{"compound": "monoclinic Gd5 O12 Ru2", "space_group": "#12", "method": "r²SCAN", "Gd RMS displacement per axis at 298 K [Å]": 0.065, "Ru RMS displacement per axis at 298 K [Å]": 0.057, "O RMS displacement per axis at 298 K [Å]": 0.077}
{"compound": "alpha-BeCl2", "space_group": "Ibam", "method": "r2SCAN and r2SCAN+rVV10", "ε(0)": 3.6}